First-principles data

NaGeO6I (P312), -2% biaxial strain in the (0001) plane
functional: PET-OMat-S (machine-learned potential)
lowest Γ-point phonon frequency excluding acoustic modes (imaginary reported as negative): 144.6 cm-1